Calculated properties

1. initially bare Ge(100), with buckled dimers (p(2×2)), after adsorbing 1.6 I per nm², reaction 1/2 I2(g) → I(surface), 1.28 nm² cell: RPBE//r²SCAN+rVV10 (remark: r2SCAN+rVV10 missed its lab check on metals) ΔEr averaged over coverage from 0 to this value -1.19 eV
2. 2.0 HF nm⁻² on initially bare Si(111) with the (2×2) adatom–rest-atom reconstruction, reaction HF(g) → HF(surface, split or whole), 1.53 nm² supercell: rev-vdW-DF2//r²SCAN+rVV10 (remark: r2SCAN+rVV10 missed its lab check on metals; a rebuilt layer, which a real surface needn't reach) ΔEr averaged over coverage from 0 to this value -2.90 eV, avg. reaction energy, initial coverage 0.7 nm⁻², final coverage as stated -2.94 eV